DFT results

r2SCAN+U gives MnPdF6 (P21/c) a volumetric mass density of 4.40 g/cm^3 and an energy relative to the most stable decomposition products of 5 meV atom⁻¹. r2SCAN meta-GGA gives cubic FeNiAl2 (Fm-3m) a volumetric mass density of 5.91 g/cm^3, an E_coh of 4.57 eV atom⁻¹ and a density of states at the Fermi level of 0.31 per eV per atom.